{"compound": "InGaAsSb", "space_group": "P3m1", "system": "neutral In-on-Ga antisite, 36-atom cell, from the pure elements", "method": "GGA-PBE", "remark": "doubtful: it includes the strain energy of another functional's geometry", "E_form [eV]": 0.44}
{"compound": "NiRuSi2", "space_group": "P21", "system": "(001) slab, 9.1 Å film", "method": "GGA-PBE", "remark": "doubtful: it includes the strain energy of another functional's geometry", "surface energy per unit area [J/m2]": 1.77}